{"formula": "fourth intermediate in the aqueous cleavage of the Ti-N bond of Ti(NH2)3-NHTi(NH2)3 (a cluster model of a nitrogen-rich nitride of Ti) by HO2⁻ (keeping its O-O bond)", "case": "3 further explicit waters, etchant at 1 mol/L, a path on which the metal first binds the new group; at this point: with the bond whole and a new group other than water on the metal", "xc": "ωB97M-V/SMD//B3LYP-D4", "Wiberg index of the scissile Ti–N bond to the leaving group": 0.43, "intrinsic atomic orbital (IAO) charge on the Ti center [e]": 1.27, "q_IAO(leaving N) [e]": -0.93}